DFT results

Compound  Space group  Functional  Result
C12H19BO4  P-1, no. 2  r2SCAN+rVV10  mean atoms-in-molecules (AIM) basin volume for C 9.4 Å^3; mean atoms-in-molecules (AIM) basin volume for H 6.1 Å^3; mean atoms-in-molecules (AIM) basin volume for B 2.0 Å^3; mean atoms-in-molecules (AIM) basin volume for O 15.9 Å^3
Zr5MnSb3  P-62m  DFT-r2SCAN  mean atoms-in-molecules (AIM) basin volume for Zr 16.8 Å^3; mean atoms-in-molecules (AIM) basin volume for Mn 18.7 Å^3; mean atoms-in-molecules (AIM) basin volume for Sb 29.3 Å^3
Ni9 Sr2 Y1  R-3m, no. 166  DFT-r2SCAN  mean atoms-in-molecules (AIM) basin volume for Sr 16.2 Å^3; mean atoms-in-molecules (AIM) basin volume for Y 14.5 Å^3; mean atoms-in-molecules (AIM) basin volume for Ni 14.6 Å^3
Sn2 Sr1  P-3m1, no. 164  DFT-r2SCAN  mean atoms-in-molecules (AIM) basin volume for Sr 21.9 Å^3; mean atoms-in-molecules (AIM) basin volume for Sn 38.7 Å^3
Ir1 Mo1 Pt1 Ta1  Pmmm, no. 47  DFT-r2SCAN  mean atoms-in-molecules (AIM) basin volume for Ta 12.3 Å^3; mean atoms-in-molecules (AIM) basin volume for Mo 13.6 Å^3; mean atoms-in-molecules (AIM) basin volume for Ir 17.8 Å^3; mean atoms-in-molecules (AIM) basin volume for Pt 17.9 Å^3
raspite (PbWO4)  P21/c  DFT-r2SCAN  mean atoms-in-molecules (AIM) basin volume for Pb 22.0 Å^3; mean atoms-in-molecules (AIM) basin volume for W 9.1 Å^3; mean atoms-in-molecules (AIM) basin volume for O 15.0 Å^3
Ag1 In1 S4 Zr1  Imma, no. 74  DFT-r2SCAN  mean atoms-in-molecules (AIM) basin volume for Ag 22.4 Å^3; mean atoms-in-molecules (AIM) basin volume for In 15.3 Å^3; mean atoms-in-molecules (AIM) basin volume for Zr 12.6 Å^3; mean atoms-in-molecules (AIM) basin volume for S 27.2 Å^3
TlH2AsO4  Fdd2  DFT-r2SCAN  mean atoms-in-molecules (AIM) basin volume for Tl 31.0 Å^3; mean atoms-in-molecules (AIM) basin volume for H 1.3 Å^3; mean atoms-in-molecules (AIM) basin volume for As 8.2 Å^3; mean atoms-in-molecules (AIM) basin volume for O 17.7 Å^3